[DFT (r2SCAN)] Ba3ZrHf2O9 (P4/mmm): me* = 0.54 m0